DFT results

According to rev-vdW-DF2, an ordered monolayer of the thiol C18H38S (R-SH → RS* + H*, R = octadecyl, H* on a surface anion) on bare monoclinic HfO2(-111) (4.58 molecules per nm², 2 per cell) (remark: this kind of calculation missed its lab check; such changes were mostly too negative; protons moved, so the layer isn't quite the equation's product) has a work function change upon coating (vacuum level shift, no band bending) of -0.67 eV.
According to BEEF-vdW on rev-vdW-DF2 geometries, an ordered monolayer of the thiol C10H5F17S (R-SH → RS* + ½ H2, R = 1H,1H,2H,2H-perfluorodecyl) on bare Cu(111) surface (3.64 molecules/nm², 2 per cell) (remark: this kind of calculation missed its lab check; without the metal adatoms that real thiolates bind; such changes were mostly too negative) has a work function change upon coating of 0.36 eV.
At the optB88-vdW on rev-vdW-DF2 geometries level, an ordered monolayer of the phosphonic acid C6H7O3P (R-PO(OH)2 → RPO3H* + H*, R = phenyl, H* on a surface anion) on pristine (0001) face of the α polymorph of Al$_{2}$O$_{3}$ (5.11 molecules/nm², 2 per cell) (remark: this kind of calculation missed its lab check; such changes were mostly too negative; protons moved, so the layer isn't quite the equation's product; includes a rearrangement of the surface) shows a work function change upon coating (vacuum level shift, no band bending) of -0.59 eV.